Calculated properties

orthorhombic NbI<sub>2</sub>Cl<sub>3</sub> (Pmmn, no. 59); rev-vdW-DF2; theoretical density 3.43 g/cc; E<sub>compound</sub> − E<sub>competing</sub> phases 58 meV per atom
VCrSi4 (Cmmm); DFT-r2SCAN; theoretical density 4.92 g/cc; E<sub>compound</sub> − E<sub>competing</sub> phases 51 meV per atom; cohesive energy per atom 4.79 eV/atom; total DOS at the Fermi energy 0.38 per eV per atom
hexagonal Nb<sub>2</sub>VN<sub>3</sub> (P-62m, no. 189); DFT-r2SCAN; theoretical density 7.09 g/cc; cohesive energy per atom 6.61 eV/atom; total DOS at the Fermi energy 0.201 per eV per atom
triclinic HfTe<sub>4</sub>Cl<sub>6</sub> (P-1, no. 2); r2SCAN+D4; theoretical density 4.35 g/cc; E<sub>compound</sub> − E<sub>competing</sub> phases -1 meV per atom
rhombohedral NiGa<sub>2</sub>Se<sub>2</sub> (R3m, no. 160); DFT-r2SCAN; theoretical density 5.79 g/cc; E<sub>compound</sub> − E<sub>competing</sub> phases 218 meV per atom; cohesive energy per atom 3.45 eV/atom; total DOS at the Fermi energy 0.15 per eV per atom
MgNb2H4 (R-3m); DFT-r2SCAN; theoretical density 5.24 g/cc; cohesive energy per atom 3.57 eV/atom; total DOS at the Fermi energy 0.22 per eV per atom
rhombohedral Li<sub>3</sub>Pd<sub>2</sub>ZnSi<sub>2</sub> (R3m, no. 160); DFT-r2SCAN; theoretical density 5.63 g/cc; E<sub>compound</sub> − E<sub>competing</sub> phases 32 meV per atom; cohesive energy per atom 3.46 eV/atom; total DOS at the Fermi energy 0.28 per eV per atom
RhIrBe2 (Fm-3m); DFT-r2SCAN; theoretical density 12.17 g/cc; E<sub>compound</sub> − E<sub>competing</sub> phases 2 meV per atom; cohesive energy per atom 5.65 eV/atom; total DOS at the Fermi energy 0.64 per eV per atom
trigonal Li<sub>3</sub>H<sub>2</sub> (P-3m1, no. 164); r2SCAN+rVV10; theoretical density 0.75 g/cc; E<sub>compound</sub> − E<sub>competing</sub> phases 38 meV per atom; cohesive energy per atom 2.25 eV/atom; total DOS at the Fermi energy 0.10 per eV per atom
tetragonal Pt<sub>4</sub>SiH<sub>2</sub> (P4/mmm, no. 123); DFT-PBEsol; theoretical density 14.34 g/cc; total DOS at the Fermi energy 0.34 per eV per atom
trigonal Sc<sub>3</sub>AsO<sub>6</sub> (P-3, no. 147); r2SCAN+D4; theoretical density 3.94 g/cc; E<sub>compound</sub> − E<sub>competing</sub> phases 44 meV per atom
tetragonal NaHgIn<sub>2</sub> (P4/mmm, no. 123); DFT-r2SCAN; theoretical density 7.70 g/cc; E<sub>compound</sub> − E<sub>competing</sub> phases 62 meV per atom; cohesive energy per atom 1.74 eV/atom; total DOS at the Fermi energy 0.40 per eV per atom
trigonal KLaCd<sub>2</sub>O<sub>4</sub> (P-3m1, no. 164); DFT-r2SCAN; theoretical density 5.57 g/cc; E<sub>compound</sub> − E<sub>competing</sub> phases 46 meV per atom; cohesive energy per atom 4.30 eV/atom
LiCa3N (Pm-3m); DFT-r2SCAN; theoretical density 1.89 g/cc; E<sub>compound</sub> − E<sub>competing</sub> phases 78 meV per atom; cohesive energy per atom 2.99 eV/atom; total DOS at the Fermi energy 0.70 per eV per atom
Nb2Cd (Fmmm); DFT-PBE; theoretical density 8.69 g/cc; E<sub>compound</sub> − E<sub>competing</sub> phases 85 meV per atom; cohesive energy per atom 4.82 eV/atom; total DOS at the Fermi energy 0.82 per eV per atom
tetragonal PdAg<sub>15</sub>H<sub>2</sub> (I4/mmm, no. 139); DFT-r2SCAN; theoretical density 10.21 g/cc; cohesive energy per atom 2.85 eV/atom; total DOS at the Fermi energy 0.248 per eV per atom
monoclinic thorium(IV) silicate (P2<sub>1</sub>/c, no. 14); DFT-r2SCAN; theoretical density 7.21 g/cc; E<sub>compound</sub> − E<sub>competing</sub> phases 13 meV per atom; cohesive energy per atom 7.28 eV/atom; vs lab value: density 7.18 g/cm³ (huttonite (monazite group), calculated from X-ray cell)
tetragonal dilithium cyanamide (I4/mmm, no. 139); DFT-r2SCAN; theoretical density 1.54 g/cc; cohesive energy per atom 4.83 eV/atom; vs lab value: density 1.51 g/cm³ (tetragonal)
rhombohedral K<sub>2</sub>SnSi<sub>2</sub>O<sub>7</sub> (R-3, no. 148); r2SCAN+rVV10; theoretical density 3.78 g/cc; E<sub>compound</sub> − E<sub>competing</sub> phases 14 meV per atom; cohesive energy per atom 5.49 eV/atom
hexagonal boron nitride (P-6m2, no. 187); DFT-r2SCAN; theoretical density 2.22 g/cc; E<sub>compound</sub> − E<sub>competing</sub> phases -1242 meV per atom; cohesive energy per atom 6.87 eV/atom; vs lab value: BN (phase not stated): density 2.3 g/cm³ (pyrolytic), cohesive energy 6.68 eV per atom (tetrahedrally bonded form)
paraelectric antimony sulphoiodide; r2SCAN+rVV10; theoretical density 5.17 g/cc; cohesive energy per atom 2.82 eV/atom; vs lab value: density 5.33 g/cm³ (308 K, X-ray)
monoclinic BaSn(BO<sub>3</sub>)F (Pm, no. 6); r2SCAN+rVV10; theoretical density 4.87 g/cc; E<sub>compound</sub> − E<sub>competing</sub> phases 160 meV per atom; cohesive energy per atom 5.71 eV/atom
Ca2MgCd2 (I4/mmm); DFT-r2SCAN; theoretical density 3.98 g/cc; E<sub>compound</sub> − E<sub>competing</sub> phases 100 meV per atom; cohesive energy per atom 1.82 eV/atom; total DOS at the Fermi energy 0.52 per eV per atom
Sc2ZrIn (P4/mmm); DFT-r2SCAN; theoretical density 5.34 g/cc; E<sub>compound</sub> − E<sub>competing</sub> phases 44 meV per atom; cohesive energy per atom 4.35 eV/atom; total DOS at the Fermi energy 0.68 per eV per atom